formula, symmetry, theory, theoretical least direct gap by G0W0 with spin-orbit coupling [eV], theoretical excess of the least direct gap over the band gap by G0W0 with spin-orbit coupling [eV]
Pb₂SeS, R3̄m, G₀W₀@r2SCAN (with r2SCAN's spin-orbit coupling added), 0.32, 0.00